We ran WC on T′-La2CuO4 [I4/mmm] (+5.4% shear strain between [001] and [110]) and found that its density of states within about 0.2 eV of the Fermi level is 0.127 states/eV per atom, its energy relative to the unstrained cell is 6.162 meV/atom and its shear stress is 2.585 GPa.